At the r²SCAN+rVV10 level, the etch step (*N)2(*NH)Si(OH) + HF(g) + H2O(g) → (*N)2(*NH)SiF + H2O(g) + H2O(g) (HF replacing OH, with H2O as the proton's relay) on β-Si3N4(0001) (OH: 6.0 nm⁻², NH: 6.0 nm⁻²) (computational cell spanning 1.50 nm² in the surface plane) (remark: the surface is metastable, as it has a lower form) shows a dipole moment change Δμz per cell (z pointing out of the surface, after minus before the step, any volatile product removed) of 0.04 e Å.